Simulation summary

| formula | symmetry | case | theory | remark | equilibrium E_a for diffusion via vacancies, from the ground-state site [eV] |
|---|---|---|---|---|---|
| Ta | Im-3m | dissolved Ni | optB86b-vdW on r2SCAN geometries | the same calculation in r2SCAN missed its lab check on differences between solutes | 4.12 |
| hexagonal Re | #194 | Co in solid solution | PBEsol on r2SCAN geometries | the same calculation in r2SCAN missed its lab check on differences between solutes | 5.47 |